Simulation summary

DFT-r2SCAN run on Mo_Al substitutional defect at the coincidence interface between NiAl(110) and O-terminated SiO2(0001) (α-quartz), solute at its lowest-energy site, one per 1.74 nm², with SiO2 strained 2.9% and 0.8% to fit a 15:8 surface-cell match at 30° rotation (remark: an idealized interface, with no sites tried inside the SiO2; the partner has distorted) finished: shortest Mo-Ni distance from the solute = 2.37 Å, shortest Mo-Al distance from the solute = 2.93 Å, Bader charge of the Mo solute = 0.68 e, Hirshfeld magnetic moment of the Mo solute = 0.00 μB, Voronoi volume of the Mo solute = 11.9 Å³